[r²SCAN] Zr3Te (I-4): density ρ = 7.25 g/cc, formation energy with respect to competing phases = -20 meV/atom, energy of cohesion = 5.41 eV/atom, DOS(E_F) = 0.70 per eV per atom